compound	symmetry	functional	result
lutetium oxide Lu2O3	R-3c, no. 167	r2SCAN	mean Bader basin volume (Lu) 12.2 Å³; mean Bader basin volume (O) 14.6 Å³
potassium strontium manganese fluoride K2SrMnF6	P2_1/c, no. 14	r2SCAN+U	magnetisation 0.35 T
Ta-Co-Al compound TaCo2Al5	I4/mmm, no. 139	r2SCAN	formation energy -0.43 eV per atom
lithium rhodium plutonium sulfide Li3Rh2PuS6	C2/m, no. 12	r2SCAN	nearest neighbours (Rh–S) 2.42 Å; nearest neighbours (Li–S) 2.46 Å; nearest neighbours (Pu–S) 2.71 Å
Co-Ni-Pt compound Co3Ni6Pt	P2_1/m, no. 11	r2SCAN	volume 11.2 Å³ per atom
Y-Sc-Pt compound YSc2Pt3	P4/mmm, no. 123	r2SCAN	wavelength (dip in reflectance) 400 nm; reflectance (dip in reflectance) 20 %
Y2CuFeO6	P21/c	r2SCAN+U	gap slope with pressure 3.9 meV/GPa; calculated gap slope with log volume -0.73 eV; calculated least direct gap slope with log volume -0.76 eV; log moment slope with log volume 0.18; hydrostatic bulk modulus 190 GPa
CK2NiO7P	P2_1/m, no. 11	r2SCAN+U	energy above hull 62 meV/atom; density 2.79 g/cm³
titanium germanide Ti5Ge4	P4_12_12, no. 92	r2SCAN	states at the Fermi level 0.66 per eV per atom
Ca4Rh3C5	C2/m	r2SCAN	absorption of a small sphere in water (400 to 700 nm) 20 μm²/μm³; absorption of a small sphere in water (700 to 1350 nm) 6.2 μm²/μm³
scandium niobium aluminum carbide Sc4Nb2Al3C3	C2/c, no. 15	r2SCAN	electrons per atom (filled shells, C 2p) 3.3; band centre from the Fermi level (filled shells, C 2p) -3.02 eV
Ca-Zn-In compound Ca8Zn2In	Imm2, no. 44	r2SCAN	mean Bader charge (Ca) 1.16 e; mean Bader charge (Zn) -3.04 e; mean Bader charge (In) -3.17 e
strontium manganese oxide Sr6MnO8	Fm-3m, no. 225	HSE06	calculated least direct gap 3.35 eV
Ba-Ag-Al compound BaAg4Al	P-6m2, no. 187	r2SCAN	mean Bader basin volume (Ba) 27.5 Å³; mean Bader basin volume (Ag) 22.8 Å³; mean Bader basin volume (Al) 16.0 Å³
titanium antimonide Ti5Sb	P-62m, no. 189	r2SCAN	states at Fermi level with spin-orbit coupling 1.00 per eV per atom
F7Fe4O	Cm, no. 8	r2SCAN+U	electrons per atom (filled shells, Fe 3d) 6.0; band centre from the valence band top (filled shells, Fe 3d) -4.23 eV; electrons per atom (filled shells, O 2p) 5.2; band centre from the valence band top (filled shells, O 2p) -3.63 eV; electrons per atom (filled shells, F 2p) 5.7; band centre from the valence band top (filled shells, F 2p) -5.70 eV